Simulation summary

## BeCdSe2 in I-42d, No. 122
r²SCAN results
remark: without LO-TO splitting
highest Γ-point phonon frequency: 488 cm-1

## cubic perovskite potassium zinc trifluoride, +3% (001) biaxial strain
GGA-PBEsol results
remark: without LO-TO splitting
highest Γ-point phonon frequency: 467 cm-1
experimental value: unstrained KZnF3 (cubic perovskite, Pm-3m): highest zone-centre phonon 440 cm⁻¹ (highest of three infrared-active f1u modes, infrared absorption)